Simulation summary

At the MACE-MPA-0 (machine-learned potential) level, tungsten diboride in No. 166 shows a ΔHf of -0.4 eV/atom.